crystal & symmetry & functional & lattice parameter a [Å] & unit cell dimension c [Å] \\
\hline
EuFe6Co6C6 & R-3m & PBE+U & 9.306 & 7.366 \\